Calculated properties

According to MEAM (force field), orthorhombic MnFeCo2Ni4 (space group Pmm2, #25) (under biaxial strain of +2.25% in the (001) plane, other dimensions fixed) has an energy relative to the unstrained cell of 13.65 meV/atom and a mean in-plane stress, positive in tension of 8.161 GPa.
According to rev-vdW-DF2, cubic thallium(I) hexafluorosilicate (space group Fm-3m, #225) (under biaxial strain of -3% in the (111) plane, other dimensions fixed) has an energy relative to the unstrained cell of 5.952 meV/atom and a mean in-plane stress, positive in tension of -2.063 GPa.
According to GFN1-xTB (tight binding), monoclinic Ge9SnSi2 (space group Cm, #8) (uniaxial strain ∥ [010]: +1.5%) has an energy relative to the unstrained cell of 1.508 meV/atom and a uniaxial stress, positive in tension of 1.290 GPa.
At the DFT-r2SCAN level, Sc2InN3 (space group I4/mmm) (+1.5% uniaxial strain along [110]) shows an energy relative to the unstrained cell of 2.189 meV/atom and a uniaxial stress, positive in tension of 4.062 GPa.
At the GFN1-xTB (tight binding) level, orthorhombic Ga2Al2SbPAs2 (space group Aem2, #39) ((010) in-plane biaxial strain of -3%) shows an energy relative to the unstrained cell of 15.29 meV/atom and a mean in-plane stress, positive in tension of -3.501 GPa.
According to SevenNet-l3i5 (machine-learned potential), orthorhombic ThAu (space group Cmcm, #63) ((001) in-plane biaxial strain of -1.5%) has an energy relative to the unstrained cell of 2.558 meV/atom and a mean in-plane stress, positive in tension of -1.004 GPa.
According to DFT-PBE, tetragonal perovskite barium titanium oxide (under biaxial strain of +2.4% in the (110) plane, other dimensions fixed) has an energy relative to the unstrained cell of 11.88 meV/atom and a mean in-plane stress, positive in tension of 5.584 GPa.
According to Stillinger-Weber (force field), zinc-blende ZnS (space group F-43m) (+1% biaxial strain in the (111) plane) has an energy relative to the unstrained cell of 1.162 meV/atom and a mean in-plane stress, positive in tension of 0.923 GPa.